First-principles data

Crystal	Space group	System	Theory	Remark	Result
MgIn2GeO6	R3	neutral Mg vacancy, 40-atom cell, from the pure elements	DFT-HSE06	doubtful: it includes the strain energy of another functional's geometry	ΔEf 9.72 eV
Pd3MgP	-	(010) slab, around 8 Å in thickness, indices relative to the ordered structure's axes	HISS+SOC	-	E_vac − EF 4.59 eV